Simulation summary

[DFT-LDA] In2Ga2S3Se (P3m1, trigonal), neutral Ga-site vacancy (site 2 of 2), 32-atom supercell (remark: doubtful: the moment doesn't fit the electron count, so bands are partly filled on this k-mesh): net spin moment of the cell = 0.555 μB, largest spin moment on one atom = 0.082 μB
[DFT (PBE)] MgMnS2 (Pm, monoclinic), neutral Mg-site vacancy, 32-atom supercell (remark: doubtful: the moment doesn't fit the electron count, so bands are partly filled on this k-mesh): net spin moment of the cell = 1.224 μB, largest spin moment on one atom = 4.183 μB
[PW91] SnGeSi2O8 (Cmmm, orthorhombic), Bi atom occupying a Ge lattice site, 1/4 substitution (remark: doubtful): net spin moment of the cell = 0.918 μB
[DFT (r2SCAN)] InGa5N6 (P3m1, trigonal), Hg atom occupying a Ga lattice site (site 1 of 5), 1/15 substitution (remark: doubtful): net spin moment of the cell = 0.349 μB, largest spin moment on one atom = 0.052 μB
[r2SCAN+rVV10] PbCdI4 (R-3m, rhombohedral), Al atom occupying a Pb lattice site, 1/4 substitution (remark: doubtful): net spin moment of the cell = 1 μB, largest spin moment on one atom = 0.408 μB
[DFT (PBE)] C, Li substituting for C in a sheet, 1 in 32 (remark: doubtful: the moment doesn't fit the electron count, so bands are partly filled on this k-mesh): net spin moment of the cell = 2.556 μB, largest spin moment on one atom = 0.374 μB
[vdW-DF2] Cu4NH (P-42m, tetragonal), neutral H-site vacancy, +1.2% biaxial strain in the (001) plane, 24-atom supercell (remark: doubtful: it relaxed to a cell whose proportions differ from the given one's by over 8%): net spin moment of the cell = 0.003 μB, largest spin moment on one atom = 0.000 μB
[DFT-LDA] calcite-type AlBO3 (R-3c, rhombohedral), Zn atom occupying a B lattice site, 1/8 substitution: net spin moment of the cell = 1 μB, largest spin moment on one atom = 0.187 μB
[DFT-LDA] WMoSe2Te2 (P3m1, trigonal), P atom occupying a Se lattice site (next to 3 W), with 12.5% phosphorus (remark: doubtful): net spin moment of the cell = 0.379 μB, largest spin moment on one atom = 0.107 μB
[PBE+D3(BJ)] wurtzite CdS, Au atom occupying a Cd lattice site, 1/18 substitution (remark: doubtful): net spin moment of the cell = 0.271 μB, largest spin moment on one atom = 0.071 μB
[rev-vdW-DF2] W2SeTe3 (P3m1, trigonal), Ta atom occupying a W lattice site (next to 3 Se and 3 Te), with 25% tantalum (remark: doubtful: the moment doesn't fit the electron count, so bands are partly filled on this k-mesh): net spin moment of the cell = 0.562 μB, largest spin moment on one atom = 0.296 μB
[DFT-LDA] ZnCr2S4 (I4_1/amd, tetragonal), Sb atom occupying a S lattice site, 1/16 substitution: net spin moment of the cell = 22.95 μB, largest spin moment on one atom = 3.252 μB
[DFT (PBEsol)] MoTe2, neutral Mo-site vacancy in a sheet, 36-atom supercell (remark: doubtful): net spin moment of the cell = 0.496 μB, largest spin moment on one atom = 0.044 μB
[PBE+D3(BJ)] InGaSSe (P3m1), neutral Ga vacancy (next to 1 Ga and 3 S), 32-atom cell (remark: doubtful): net spin moment of the cell = 0.333 μB, largest spin moment on one atom = 0.021 μB
[DFT (PBEsol)] LiBO2 (I-42d, tetragonal), Si atom occupying a B lattice site, 1/8 substitution: net spin moment of the cell = 0.968 μB, largest spin moment on one atom = 0.110 μB
[DFT (PBEsol)] matlockite PbFCl, S atom occupying a Cl lattice site, 1/8 substitution: net spin moment of the cell = 1 μB, largest spin moment on one atom = 0.636 μB
[DFT (PBEsol)] NbVO5 (Cc), N substituting for O (site 5 of 5), 1 in 20: net spin moment of the cell = 1 μB, largest spin moment on one atom = 0.502 μB
[DFT (PBEsol)] rock-salt RbF (Fm-3m), neutral Rb vacancy, 32-atom cell: net spin moment of the cell = 0.999 μB, largest spin moment on one atom = 0.075 μB
[DFT (PBEsol)] Pt4Pd (C2/m, monoclinic), Ni atom occupying a Pt lattice site (next to 2 Pd and 10 Pt), biaxially strained by +0.5% in the (001) plane ({311} in cubic notation), 3.57% replaced by nickel: net spin moment of the cell = 2.506 μB, largest spin moment on one atom = 0.766 μB
[DFT (r2SCAN)] alpha-CsCl (Pm-3m, cubic), neutral Cs-site vacancy, 32-atom supercell (remark: doubtful: the moment doesn't fit the electron count, so bands are partly filled on this k-mesh): net spin moment of the cell = 0.805 μB, largest spin moment on one atom = 0.026 μB
[SCAN] Hf3ZrO8 (Pmm2), Y substituting for Hf (site 1 of 2), 1 in 6 (remark: doubtful): net spin moment of the cell = 0.985 μB
[DFT-LDA] spinel Sn3N4 (Fd-3m), neutral Sn vacancy (4-fold site), 28-atom cell: net spin moment of the cell = 4 μB, largest spin moment on one atom = 0.281 μB
[DFT-LDA] ZrSiC2 (R3m, rhombohedral), N atom occupying a C lattice site (next to 1 Si), +3.6% biaxial strain in the (0001) plane (indexed on the ordered cell), 1 in 14 (remark: doubtful): net spin moment of the cell = 0.004 μB, largest spin moment on one atom = 0.001 μB
[PBE0] HfSiC2 (R3m, rhombohedral), In atom occupying a Si lattice site, with 14.3% indium (remark: doubtful): net spin moment of the cell = 0.248 μB, largest spin moment on one atom = 0.013 μB